Computed values

Nb5C2N3 in #166
functional: GGA-PBE
lowest zone-center optical phonon frequency (negative if imaginary): 90.15 1/cm

Ge3Si5C4 in Pm, +1.2% biaxial strain in the (100) plane
functional: r²SCAN
DOS within ~0.4 eV of E_F: 0.154 states/eV per atom
average in-plane normal stress (+ tensile, − compressive): 2.422 GPa

AlB3N4 in Pmm2, at 1.5 GPa
functional: PBE+D3(BJ)
cell volume per atom: 9.9 Å³ per atom

PbSiGe2 in #115
functional: GGA-PBE
remark: doubtful
DOS within ~0.2 eV of E_F: 0.091 states/eV per atom